DFT results

formula; space group; case; theory; remark; defect formation energy [eV]
Fe-Co compound FeCo2; P4/mmm, #123; neutral antisite Co on the Fe sublattice (CoFe), Fe-rich environment, 24 atoms per supercell; r²SCAN+rVV10; doubtful: it includes the strain energy of another functional's geometry; 0.7